Simulation summary

Q: What does hybrid DFT (HSE06) give for interstitial H in diamond-cubic Ge (Fd-3m) (at the measured lattice, charge +1, D3d symmetry)?
A: The average H–Ge bond length (2 bonds of the defect H, 64-site supercell, single k-point) is 1.648 Å.